PBEsol predicts that m-ZrO$_{2}$ (P21/c) (epitaxially strained to the (001) plane of the polar phase at 0% biaxial strain, in its own lowest-energy orientation) (remark: not checked against measurements) has a shortest edge length of the pseudo-cubic unit cell of 5.051 angstrom, a middle pseudocubic lattice parameter of 5.257 angstrom and a longest pseudocubic lattice constant of 5.283 angstrom.
scalar-relativistic r²SCAN gives the Ag + La system (two neutral atoms in free space) (lowest unrestricted SCF solution located) a ⟨S**2⟩ at r = 1.4 Å of 2.03, a ⟨S**2⟩ at r = 1.5 Å of 2.03, a ⟨S**2⟩ at r = 1.6 Å of 2.03, a ⟨S**2⟩ at r = 1.8 Å of 2.03, a ⟨S**2⟩ at r = 2 Å of 2.03 and a ⟨S**2⟩ at r = 2.2 Å of 2.02.
DD-RSH-CAM gives interstitial Au in wurtzite ZnO (P63mc) (remark: a lower state may be missing; a charge may not be stable; this method missed its lab check on levels) a zero-phonon line for electron capture in charge state +2 of 3.35 eV, a Franck–Condon shift for electron capture at charge +2 of 0.96 eV, a mean phonon energy ħω for electron capture at q = +2 of 49 meV, a lower-bound Huang-Rhys factor for capture of an electron by the defect with charge +2 of 19.7, a classical activation energy for non-radiative electron capture by a centre of charge +2 of 1.49 eV and a luminescence band maximum for radiative capture of an electron by the defect with charge +2 of 2.39 eV.
PBEsol gives YRhGe (Pnma) (r2SCAN structure, axes b < a < c) a resistivity–mean free path product for transport along a, constant-λ approximation of 27.4 ×10⁻¹⁶ Ω m², a ρ₀λ product along b (constant mean free path approximation) of 16.6 ×10⁻¹⁶ Ω m², a (ρ₀λ)_c, constant mean free path of 26.2 ×10⁻¹⁶ Ω m² and a ρλ product (constant mean free path, from the direction-averaged conductivity) of 22.3 ×10⁻¹⁶ Ω m².